First-principles data

## aqueous scission of the silicon–germanium bond in SiH2(OH)-GeH3 (a molecular model for SiGe) by HF in the presence of H3O⁺, reactants plus 3 explicit H2O, preformed etchant complex conc. 1 M, associative mechanism
ωB97M-V/C-PCM//B3LYP-D4 results
remark: this method missed its lab check; the change with temperature is unreliable; ωB97M-V's barriers for Ge and SiGe are far above those from measured etch rates
log₁₀(k_TST/s⁻¹) per bond (80 °C, [preassociated etchant] = 1 M): -3.8

## BN [F-43m], O on N's site next to Si on B's site, charge +1, spin 1/2, about Cs symmetry, nucleus: B with 3 N at 1.51 to 1.56 Å, with the most spin
HSE results
remark: this charge is never the stable one; in a test radical the isotropic part was over 25% off the all-electron value
isotropic ¹¹B hyperfine coupling constant: 90.8 MHz
axial part b of the boron-11 hyperfine tensor (where A∥ = a + 2b): 28.2 MHz

## hydroxylated (010) face of beta-Ga2O3 bearing 5.8 terminal and 5.8 bridging OH groups per square nanometer, Ta atom (in C8H24N4Ta; bonded to 4 N, and to O of the surface) of the adsorbed product of the step O-H* + Ta(NMe2)5 → O-Ta(NMe2)4* + HNMe2, surface coverage 0.73 nm⁻²
HSE06 ΔSCF on r2SCAN+rVV10 geometries results
remark: its lab check passed, but had no case like this; its calibration, in a metal, may not carry over; the product may have lower forms; less sure for a transition metal in a compound
BE(Ta 4f7/2) relative to E_vac of the surface prior to adsorption (single-line experimental calibration): 29.20 eV

## pristine NiSi(010) in the Pnma setting with b as the smallest lattice parameter, C atom (bonded to 3 H and N; one of 4 alike) of intact adsorbed W(NtBu)2(NMe2)2, surface coverage 0.44 nm⁻²
PBEsol ΔSCF on r2SCAN+rVV10 geometries results
remark: not checked against measurements; the thin slab distorts; the surface is metastable, as it has a lower form; partly dissociated, with a bond stretched by over 18%
core-level C 1s binding-energy shift (relative to C bonded to 3 H and N in gaseous W(NtBu)2(NMe2)2, after adding the adsorbate-free surface's work function): -0.66 eV

## pristine Pt(111), ordered monolayer of the thiol C11H24OS (R-SH → RS* + ½ H2, R = 11-hydroxyundecyl), 5 molecules/nm², 1 per cell
r2SCAN+rVV10 on rev-vdW-DF2 geometries results
remark: not checked against measurements
energy of reaction per attached molecule starting from the unfunctionalised substrate and the gas (negative if downhill): -2.53 eV
bare-substrate work function: 5.84 eV

## isolated Mn atom on a WSe2 monolayer under 1.5% in-plane biaxial tensile strain
rev-vdW-DF2 results
remark: the same calculation in r2SCAN+rVV10 missed its lab check on barriers; a closer site of lower spin may have been missed
hopping diffusion barrier E_hop along the lowest-barrier direction: 0.105 eV

## bare Co(0001) surface, reaction OH* → O* + H* (ligand's decomposition on a metal; following H2O → OH* + H), surface supercell of 0.84 nm²
r2SCAN+rVV10 results
remark: not checked against measurements
reaction energy (negative = exothermic): -0.01 eV

## orthorhombic-phase Hf0.5Zr0.5O2 layer contacted on both sides by W(001), with oxygen added at 6.0 atoms nm⁻², O atom (bonded to 1 Si at 1.65 Å, 2 Hf at 2.35 to 2.54 Å and 1 Zr at 2.40 Å; bonded to the added Si; 4.1 Å into the orthorhombic Hf0.5Zr0.5O2 from the electrode's outer plane that the polarization points towards) at Si on Zr's site (3.5 Å into the orthorhombic Hf0.5Zr0.5O2 from the electrode's outer plane that the polarization points towards) in a stack
LAK ΔSCF on r2SCAN geometries results
remark: atoms' shifts narrowly missed their lab check; one small model of the interface; the stack has a lower, rebuilt form; atoms move off their sites; the shift's zero is unsure by a few tenths of an eV
O 1s core-level shift vs. the average line 3–5.5 Å from the metal in pristine orthorhombic Hf0.5Zr0.5O2: 1.80 eV

## bare Mo(110) surface, gain peak (mostly the wag of NH2 bonded to Mo and N) in the infrared difference spectrum (after less before, reacting groups only, field normal to the surface, 20 cm-1 line width) of the step N2H4 → NHNH2* + H* (N2H4 dissociates at a bond to H), simulation cell of 1.1 nm²
r2SCAN+rVV10 results
remark: such values missed their lab check in r2SCAN+rVV10; the product may have lower forms
ν̃_harm: 1078 cm^-1

## zircon-type HfSiO4, nickel replacing hafnium, q = -1, S = 3/2, approximate Cs symmetry
DD-PBE0 on HSE06 geometries results
net spin magnetization summed over all Hf sites: 0.00 electrons
net spin magnetization summed over all Ni sites: 2.21 electrons
net spin magnetization summed over all O sites: 0.77 electrons
net spin magnetization summed over all Si sites: 0.02 electrons

## hexagonal CdS, potassium replacing cadmium
r2SCAN+rVV10 with HSE06 band edges + a polaron self-interaction correction results
remark: a charge may not be stable; such peaks were too low in GaN; this method missed its lab check on levels
PL peak position for radiative electron capture by the 0 charge state: 1.21 eV

## lone Ti adatom on bare wurtzite ZnO(10-10)
HSE06//r2SCAN+rVV10 results
remark: the same calculation in r2SCAN+rVV10 missed its lab check on barriers; the adatom is metastable, as it's lower once it enters or rearranges the surface; it may sink or react before it hops; the program warned about an electronic state
hopping diffusion barrier E_hop along the lowest-barrier direction: 0.681 eV

## Si(100)-(2×1) with 0.5 ML OH and 0.5 ML H (one of each on every dimer, OH all on one side of the row), band of the Si-O stretch of O bonded to Mo and Si (mixed with the Mo-O stretch of O bonded to Mo and Si; one mode per cell) at the reacting site after the step O-H* + MoO2Cl2 → O-MoO2Cl* + HCl, simulation cell of 1.2 nm²
r2SCAN+rVV10 results
remark: the product may have lower forms
ν̃_harm: 870 cm^-1
harmonic freq. (deuterated, H → D): 871 cm^-1

## (101) surface of α-cristobalite SiO2 with 4.9 Q³ silanols per nm², reaction O-B(NMe2)2* + H2O → O-B(NMe2)(OH)* + HNMe2 (co-reactant's ligand exchange; following O-H* + B(NMe2)3 → O-B(NMe2)2* + HNMe2; the grafted B is bonded to one O of the surface), simulation cell of area 1.63 nm²
transition-state theory on HSE06-D3(BJ)//r2SCAN+rVV10 with a CCSD(T) cluster correction results
remark: r2SCAN+rVV10 missed its lab check on barriers; a lower path may exist
decadic logarithm of the rate of passage over the barrier (s⁻¹ per empty site) starting from gas at 1 Torr and 100 °C: -2.8
decadic logarithm of the rate of passage over the barrier (s⁻¹ per empty site) starting from gas at 1 Torr and 200 °C: -1.8
decadic logarithm of the rate of passage over the barrier (s⁻¹ per empty site) starting from gas at 1 Torr and 300 °C: -1.2
decadic logarithm of the rate of passage over the barrier (s⁻¹ per empty site) starting from gas at 1 Torr and 400 °C: -0.8
common logarithm of the rate coefficient in s⁻¹ for reaction from the adsorbed state at T = 100 °C: -0.7
common logarithm of the rate coefficient in s⁻¹ for reaction from the adsorbed state at T = 200 °C: 2.1

## diffusion of the pair of substitutional S and a vacancy on Al sites along the (112)[1-10] symmetric tilt grain boundary in θ-CuAl2
r²SCAN results
remark: not checked against measurements; the defect's lowest form includes an antisite, and might come apart; a path might leave an antisite behind; a lower path may exist
migration barrier along [1-10]: 1.47 eV
migration barrier along [11-1]: 1.47 eV
excess migration barrier over bulk for the easiest direction: 0.57 eV
migration barrier in the easiest direction minus the bulk's, plus the segregation energy: -0.41 eV

## hydroxylated (0001) surface of α-Al2O3, with 15.3 nm⁻² bridging OH, recoil ejection of Al from the surface, PKA: Al with 6 Al–O bonds to the surface, depth from topmost atom: 1.76 Å, direction: outward normal, cell: 1.37 nm², temperature: 0 K
HSE06 on r2SCAN geometries results
remark: not checked against measurements
energy cost of removing a neutral aluminum atom with all atomic positions fixed: 17.85 eV